Task: estimate the DFT (LDA) result for α-Fe(111) surface (8.9 Å thin film).
Answer: mean density of states in a window of roughly ±0.2 eV centred on E$_{F}$ 1.384 states/eV per atom, spin polarization near the Fermi level 16.26 % and largest on-site spin moment 2.572 μB

Q: What does DFT-PBEsol give for gamma-CMo [P-6m2, #187]?
A: The mean density of states in a window of roughly ±0.2 eV centred on E$_{F}$ is 0.210 states/eV per atom and the average electron speed at the Fermi level is 5.706 10⁵ m/s.

Q: What does revPBE give for the (010) surface of TiNbAl4 [Amm2] (3.9 Å film)?
A: The mean density of states in a window of roughly ±0.2 eV centred on E$_{F}$ is 0.953 states/eV per atom.

Task: estimate the RPBE result for SeTi(100) surface [Pnma, #62] (12.8 Å thin film) (remark: doubtful: the cells may differ in a second way, such as a distortion that only some of them made, so their differences needn't come from the stated change).
Answer: mean density of states in a window of roughly ±0.2 eV centred on E$_{F}$ 0.916 states/eV per atom

Q: What does DFT (LDA) give for NbP(11-20) surface [P-6m2, #187] (8.2 Å thin film)?
A: The mean density of states in a window of roughly ±0.2 eV centred on E$_{F}$ is 0.552 states/eV per atom.

Q: What does DFT-PBEsol give for MoP$_{2}$(100) surface [C2/m, #12] (14.7 Å thin film)?
A: The mean density of states in a window of roughly ±0.2 eV centred on E$_{F}$ is 0.333 states/eV per atom.

Task: estimate the PBE+D3(BJ) result for a 2D slab of Br$_{2}$ClNi$_{2}$P [Pmm2, #25] (thickness of 2 layers).
Answer: mean density of states in a window of roughly ±0.2 eV centred on E$_{F}$ 0.365 states/eV per atom, spin polarization near the Fermi level 1.44 % and largest on-site spin moment 0.784 μB

Q: What does DFT-PBE give for the (101) surface of Ta2Si [I4/mcm] (9.7 Å film)?
A: The mean density of states in a window of roughly ±0.2 eV centred on E$_{F}$ is 0.796 states/eV per atom.

Q: What does DFT-PBE give for the (001) surface of Zr2Ag [I4/mmm] (17.9 Å film)?
A: The mean density of states in a window of roughly ±0.2 eV centred on E$_{F}$ is 1.005 states/eV per atom.

Q: What does r2SCAN+rVV10 give for AuSb$_{2}$(001) surface [Pa-3, #205] (10.0 Å thin film)?
A: The mean density of states in a window of roughly ±0.2 eV centred on E$_{F}$ is 0.344 states/eV per atom.

Q: What does DFT (LDA) give for Cr$_{3}$Se$_{4}$ [C2/m, #12]?
A: The mean density of states in a window of roughly ±0.2 eV centred on E$_{F}$ is 0.438 states/eV per atom, the spin polarization near the Fermi level is 15.98 % and the largest on-site spin moment is 3.074 μB.
As measured, it has an ordered moment of 4 μB (for Cr, 4.2 K, Cr I site).

Q: What does PBE+D3(BJ) give for a 2D slab of MoNbSe$_{4}$ [Pmma, #51] (thickness of 2 layers)?
A: The mean density of states in a window of roughly ±0.2 eV centred on E$_{F}$ is 0.662 states/eV per atom.

Q: What does RPBE give for CoNiSi2 [Pmn21]?
A: The mean density of states in a window of roughly ±0.2 eV centred on E$_{F}$ is 0.345 states/eV per atom.

Q: What does DFT-r2SCAN give for AsEuPZn$_{2}$ [P3m1, #156]?
A: The mean density of states in a window of roughly ±0.2 eV centred on E$_{F}$ is 0.414 states/eV per atom, the spin polarization near the Fermi level is 97.90 % and the largest on-site spin moment is 6.506 μB.

Task: estimate the LDA (VWN) result for a (010) film of VNi2 (about 7 Å thick, with Mo for the outermost V).
Answer: mean density of states in a window of roughly ±0.2 eV centred on E$_{F}$ 1.381 states/eV per atom

Q: What does DFT (LDA) give for FeLiSSe(11-20) surface [P3m1, #156] (3.5 Å thin film) (remark: doubtful)?
A: The mean density of states in a window of roughly ±0.2 eV centred on E$_{F}$ is 1.273 states/eV per atom.

Task: estimate the DFT (LDA) result for P$_{2}$W [Cmc2$_{1}$, #36].
Answer: mean density of states in a window of roughly ±0.2 eV centred on E$_{F}$ 0.178 states/eV per atom

Q: What does r2SCAN+rVV10 give for a sheet of VPBr [P63mc] (2 layers)?
A: The mean density of states in a window of roughly ±0.2 eV centred on E$_{F}$ is 0.525 states/eV per atom, the spin polarization near the Fermi level is -37.91 % and the largest on-site spin moment is 0.719 μB.

Q: What does LDA (VWN) give for B2 AuMg [Pm-3m]?
A: The mean density of states in a window of roughly ±0.2 eV centred on E$_{F}$ is 0.281 states/eV per atom and the average electron speed at the Fermi level is 13.47 10⁵ m/s.

Q: What does DFT-PBE give for Al$_{2}$CoNi(100) surface [Pmma, #51] (4.0 Å thin film) (remark: doubtful: the average over energy may be far from the value at the Fermi level itself, and can even change the other way)?
A: The mean density of states in a window of roughly ±0.2 eV centred on E$_{F}$ is 0.798 states/eV per atom.

Task: estimate the DFT-PBEsol result for the (100) surface of Zr2Co2In [P4/mbm] (7.1 Å film).
Answer: mean density of states in a window of roughly ±0.2 eV centred on E$_{F}$ 0.783 states/eV per atom

Q: What does DFT-PBEsol give for a (10-10) slab of CuSn (approximately 7 Å thick)?
A: The mean density of states in a window of roughly ±0.2 eV centred on E$_{F}$ is 0.517 states/eV per atom.

Task: estimate the DFT-r2SCAN result for C$_{4}$MoNbZr$_{2}$(010) surface [C2/m, #12] (4.8 Å thin film).
Answer: mean density of states in a window of roughly ±0.2 eV centred on E$_{F}$ 0.447 states/eV per atom

Task: estimate the PBE+D3(BJ) result for NbSSe [P-3m1, #164].
Answer: mean density of states in a window of roughly ±0.2 eV centred on E$_{F}$ 0.884 states/eV per atom

Task: estimate the optB88-vdW result for a (110) film of TaTe4 (about 9 Å thick, with S for the outermost Te).
Answer: mean density of states in a window of roughly ±0.2 eV centred on E$_{F}$ 0.475 states/eV per atom

Task: estimate the DFT (LDA) result for a sheet of CeLaTeI2 [R3m] (1 layer).
Answer: mean density of states in a window of roughly ±0.2 eV centred on E$_{F}$ 1.969 states/eV per atom, spin polarization near the Fermi level 73.43 % and largest on-site spin moment 1.014 μB

Q: What does DFT (LDA) give for FeNbTe3 [P21/m]?
A: The mean density of states in a window of roughly ±0.2 eV centred on E$_{F}$ is 0.509 states/eV per atom, the spin polarization near the Fermi level is 14.60 % and the largest on-site spin moment is 1.832 μB.

Task: estimate the DFT-r2SCAN result for AsCuSiZr(100) surface [P4/nmm, #129] (3.6 Å thin film).
Answer: mean density of states in a window of roughly ±0.2 eV centred on E$_{F}$ 0.589 states/eV per atom

Q: What does DFT-PBE give for SiTi(100) surface [Cmmm, #65] (3.6 Å thin film)?
A: The mean density of states in a window of roughly ±0.2 eV centred on E$_{F}$ is 1.158 states/eV per atom.

Task: estimate the DFT-r2SCAN result for AsPTa$_{2}$(010) surface [Imm2, #44] (8.4 Å thin film).
Answer: mean density of states in a window of roughly ±0.2 eV centred on E$_{F}$ 0.565 states/eV per atom

Q: What does DFT-r2SCAN give for GeSiTi(100) surface [C2/c, #15] (8.5 Å thin film)?
A: The mean density of states in a window of roughly ±0.2 eV centred on E$_{F}$ is 0.413 states/eV per atom.

Q: What does r2SCAN+rVV10 give for Co$_{2}$NiSi$_{6}$(100) surface [I4/mmm, #139] (3.8 Å thin film) (remark: doubtful)?
A: The mean density of states in a window of roughly ±0.2 eV centred on E$_{F}$ is 0.478 states/eV per atom.